Simulation summary

HSE06 on r2SCAN+rVV10 geometries gives a bilayer of α-In2Se3-type In2S3 (fourfold side down) on α-In2Se3-type In2S3 (fourfold side up) in AcBbA BcCaB stacking (under a vertical pressure of 8 GPa, sites lettered from the bottom, anions in capitals) (remark: not checked against measurements; a layer's own planes slip at some shifts, so it may keep its form only by symmetry) a ⟨φ⟩_top − ⟨φ⟩_bottom (layer averages of the electrostatic potential at the atoms) of 76.3 mV. HSE06 on r2SCAN+rVV10 geometries predicts that a parallel bilayer of MoSi2N4 in AbBcBbA BcCaCcB stacking (at -4% biaxial strain, sites lettered from the bottom, anions in capitals) (remark: not checked against measurements) has a ⟨φ⟩_top − ⟨φ⟩_bottom (layer averages of the electrostatic potential at the atoms) of 76.3 mV. rev-vdW-DF2 with spin-orbit coupling predicts that an AbbA BccB In2SeTe homobilayer of GaSe-type layers, sequence Se-In-In-Te / Te-In-In-Se from the bottom up (sites lettered from the bottom, anions in capitals) (remark: not checked against measurements) has a ⟨φ⟩_top − ⟨φ⟩_bottom (layer averages of the electrostatic potential at the atoms) of -38.5 mV.